compound & symmetry & case & method & calculated bandgap [eV] \\
\hline
ordered TlI0.5Cl0.5 & Amm2, orthorhombic & +0.5% isotropic strain within the (001) plane & LDA & 1.35 \\